Calculations on an O atom (bonded to 1 In and 3 Zn; 3.25 Å from the defect) at interstitial H (charge -1; as H on metal; nearest metals Zn at 1.7 Å, Zn at 1.8 Å, Zn at 2.5 Å, Zn at 2.6 Å and Zn at 3.0 Å) in amorphous In-Zn oxide (In:Zn = 1:3) with LAK on r²SCAN geometries (remark: such values missed their lab check; a learned potential made the glass; usually not the lowest form at this charge; includes a lasting rearrangement of the glass; the sign means little, as η is near 1) yield a ¹⁷O quadrupolar coupling constant C_Q of -3.16 MHz. With r²SCAN, we obtain for an O atom (bonded to 1 Ga and 2 Zn; to 1 Ga and 3 Zn without the defect; 2.83 Å from the defect) at interstitial H (charge -1; as H on metal; nearest metals Ga at 1.6 Å, Zn at 1.8 Å, Zn at 2.9 Å, Ga at 3.1 Å and Zn at 3.5 Å) in glassy InGaZnO$_{4}$ (remark: such values missed their lab check; a learned potential made the glass; usually not the lowest form at this charge; includes a lasting rearrangement of the glass) a ¹⁷O quadrupolar coupling constant C_Q of 4.92 MHz and a η$_{Q}$ of 0.74. Calculations on an O atom (bonded to 3 In; 3.00 Å from the defect) at an O vacancy holding one H (charge +1; as H on metal; the missing O was bonded to 3 In; nearest metals In at 2.0 Å, In at 2.2 Å, In at 2.5 Å, In at 3.2 Å and In at 3.7 Å) in glassy In$_{2}$O$_{3}$ with r²SCAN (remark: such values missed their lab check; a learned potential made the glass) yield a ¹⁷O quadrupolar coupling constant C_Q of 4.88 MHz and a η$_{Q}$ of 0.39. With LAK on r²SCAN geometries, we obtain for an O atom (bonded to 2 Ga and 1 Zn; 3.10 Å from the defect) at interstitial H (charge +1; as a hydroxyl; nearest metals Zn at 2.3 Å, Ga at 2.4 Å, Zn at 2.6 Å, Zn at 2.8 Å and Ga at 3.1 Å) in amorphous Ga-Zn oxide (Ga:Zn = 2:1) (remark: such values missed their lab check; a learned potential made the glass) a ¹⁷O quadrupolar coupling constant C_Q of 4.62 MHz.